{"formula": "SiH2CH3 adsorbed on Si-terminated Mo3Si(110) precovered with 11.1 C per nm²", "case": "1.35 nm² cell", "xc": "rev-vdW-DF2", "remark": "the surface itself rearranges; the layer rearranges into a lower form than its reference; may include a further rebuilding of the surface", "minimum Si-Si bond length between adsorbate and surface [angstrom]": 2.35, "carbon–hydrogen bond length in the adsorbate [angstrom]": 1.10, "carbon–silicon bond length in the adsorbate [angstrom]": 1.88, "silicon–hydrogen bond length in the adsorbate [angstrom]": 1.50}
{"formula": "adsorbed SiH3SiH2 on the silicon-terminated (111) surface of C54-phase TiSi2 already bearing 5.9 iodine adatoms per square nanometer", "case": "1.36 nm² cell", "xc": "rev-vdW-DF2", "remark": "the layer rearranges into a higher form than its reference, and a lower one may exist; the layer has a lower arrangement that the search missed", "minimum Si-Si bond length between adsorbate and surface [angstrom]": 2.35, "shortest Si–Ti bond length between adsorbate and surface [angstrom]": 2.86, "shortest H–Ti bond length between adsorbate and surface [angstrom]": 2.00, "length of the longest Si-H bond within the adsorbed species [angstrom]": 1.56, "internal Si-Si bond length of the adsorbate [angstrom]": 2.35}
{"formula": "SiHI/HfSi(210) adsorption system (Si-terminated surface, crystal axes chosen so that b < c < a)", "xc": "rev-vdW-DF2", "minimum Si-Si bond length between adsorbate and surface [angstrom]": 2.67, "shortest Si–Hf bond length between adsorbate and surface [angstrom]": 2.68, "shortest H–Hf bond length between adsorbate and surface [angstrom]": 2.09, "shortest I–Hf bond length between adsorbate and surface [angstrom]": 2.95, "silicon–hydrogen bond length in the adsorbate [angstrom]": 1.58, "silicon–iodine bond length in the adsorbate [angstrom]": 2.75}
{"formula": "SiH2Cl on CoSi2(111) with Si termination and an Cl precoverage of 9.9 per nm²", "case": "1.12 nm² cell", "xc": "rev-vdW-DF2", "remark": "the surface itself rearranges; the layer has a lower arrangement that the search missed; may include a further rebuilding of the surface", "minimum Si-Si bond length between adsorbate and surface [angstrom]": 2.43, "length of the longest Si-H bond within the adsorbed species [angstrom]": 1.49, "silicon–chlorine bond length in the adsorbate [angstrom]": 2.08}